Computed values

formula  symmetry  system  functional  remark  result
LiEuSb  No. 62  (001)-oriented surface, top layer Eu, then Sb  r2SCAN+rVV10  -  work function 2.21 eV
cuprite Cu₂O  No. 224  Crᵢ diffusion, +1 charge state, unpaired electrons: 5  r2SCAN  The search reached its limit of time before it had tried every likely hop, so a lower path is likelier than usual; In HSE06, in the smaller cell, the end of a hop relaxed to below the form that HSE06's barrier counts from, so that barrier may be too low by about 0.2 eV  migration barrier (in all three dimensions) 1.14 eV
olivine-type Mg₂SiS₄  -  fluorine atom occupying a sulfur lattice site (F_S), site 4c at 0.41 0.25 0.26  r2SCAN with HSE06 band edges  -  transition level above valence band (+1/-1) 2.73 eV; transition level below conduction band (+1/-1) 1.30 eV
InP₀.₅V₀.₅O₄  No. 63  disordered solid solution  r2SCAN  -  formation energy -2.26 eV/atom
Zn₃GaAlSe₆  No. 146  (112̄0)-oriented surface, top layer Se (out of Zn₂Se₃), then Zn, from the bulk band edges  r2SCAN  -  ionization potential 6.03 eV
MgHgZn2Se4  I-42m  Li on Zn's site  HSE06  further charges may be stable  transition level above valence band (+1/-1) 0.12 eV; transition level below conduction band (+1/-1) 1.86 eV
baddeleyite (ZrO₂)  -  magnesium–calcium defect pair (Mg_Zr–Ca_Zr)  HSE06  -  binding energy (positive if they attract) (Ca_Zr(-2) + Mg_Zr(-2) → Ca_Zr–Mg_Zr(-4)) -0.57 eV
AuGeP  No. 5  (100)-oriented surface, top layer P, then Ge  r2SCAN  -  theoretical gap at face 0.00 eV
o-HfO₂  No. 29  silicon–magnesium defect pair (Si_Hf–Mg_Hf)  r2SCAN  some electrons of Mg_Hf–Si_Hf(-4) may be the host's own; Mg_Hf–Si_Hf(-4) may not be converged  transition level above valence band (-3/-4) 4.78 eV
ZrSnGe₂O₇  No. 5  (100)-oriented surface, top layer O, then a half-occupied layer of O, Ge, a half-occupied layer of O and ZrSnO, from the bulk band edges  r2SCAN  -  electron affinity 2.47 eV
Hf₀.₅Sc₀.₅Ru  No. 221  disordered solid solution  r2SCAN  -  mean nearest neighbour distances (Sc–Ru) 2.79 Å; mean nearest neighbour distances (Hf–Ru) 2.77 Å
scheelite-type CaMoO₄  -  antisite molybdenum on the calcium sublattice (Mo_Ca)  r2SCAN with HSE06 band edges  further charges may be stable  zero phonon line (hole capture at charge +1) 2.79 eV; relaxation energy (hole capture at charge +1) 0.99 eV; mean phonon energy (hole capture at charge +1) 60 meV; classical barrier to nonradiative capture (hole capture at charge +1) 0.82 eV; emission peak if radiative (hole capture at charge +1) 1.80 eV; emission width at 300 K (hole capture at charge +1) 0.63 eV
wurtzite GaN  No. 186  fluorine–beryllium defect pair (F_N–Be_Ga)  r2SCAN  -  binding energy (positive if they attract) (Be_Ga(-1) + F_N(+2) → Be_Ga–F_N(+1)) 1.74 eV; binding energy (positive if they attract) (Be_Ga(-1) + F_N(0) → Be_Ga–F_N(-1)) 0.98 eV
Ag0.312Cu2.688PS4  Pmn21  random alloy  r2SCAN  -  mean nearest neighbour distances (Ag–S) 2.49 Å; mean nearest neighbour distances (Cu–S) 2.29 Å
Y(CN₂)F  No. 11  sulfur atom occupying a nitrogen lattice site (S_N), site 2e at 0.56 0.25 0.78  r2SCAN with HSE06 band edges  -  unpaired electrons (charge +1) 0.00; unpaired electrons (charge 0) 1; unpaired electrons (charge -1) 0.00
ordered Mg₀.₅Cd₀.₅Te  No. 8  cadmium monovacancy (V_Cd), site 2a at 0.75 0 0.25  r2SCAN+rVV10 with HSE06 band edges  -  zero phonon line (electron capture at charge -1) 1.21 eV; relaxation energy (electron capture at charge -1) 0.39 eV; mean phonon energy (electron capture at charge -1) 23 meV; lower bound on the Huang Rhys factor (electron capture at charge -1) 17.0; classical barrier to nonradiative capture (electron capture at charge -1) 0.43 eV; emission peak if radiative (electron capture at charge -1) 0.82 eV